Compound & Space group & System & Method & Remark & Result \\
\hline
RuAl2 & I4/mmm, No. 139 & - & TPSS & - & lowest optical phonon at the zone centre (negative if imaginary) 257.3 cm⁻¹ \\
ThTc2Si2 & I4/mmm & +1.6% biaxial strain in the (001) plane, other dimensions held & GGA-PBEsol & - & lowest optical phonon at the zone centre (negative if imaginary) 80.99 cm⁻¹ \\
ordered Ga0.75Al0.25P & P-4m2, No. 115 & - & GGA-PBEsol & - & lowest optical phonon at the zone centre (negative if imaginary) 83.84 cm⁻¹; mean electronic relative permittivity 10.07; long-wavelength refractive index (mean over directions) 3.173 \\
LiAgF2 & P4/mmm & - & GGA-PBEsol & - & lowest optical phonon at the zone centre (negative if imaginary) -205.5 cm⁻¹ \\
c-zirconium dioxide & - & at a pressure of 2 GPa & rigid-ion Morse (force field) & - & lowest optical phonon at the zone centre (negative if imaginary) 444.5 cm⁻¹ \\
delta-titanium dihydride & - & +2.4% axial strain in the [111] direction & r²SCAN & - & lowest optical phonon at the zone centre (negative if imaginary) 1026 cm⁻¹ \\
Nb2WVO8 & C2/m, No. 12 & - & MACE-MPA-0 (machine-learned potential) & not the ground state; doubtful: it relaxed to a cell whose proportions differ from the given one's by over 8% & lowest optical phonon at the zone centre (negative if imaginary) -111.5 cm⁻¹ \\
SnSiC2 & R3m & - & BLYP & - & lowest optical phonon at the zone centre (negative if imaginary) 173.4 cm⁻¹; mean electronic relative permittivity 8.449 \\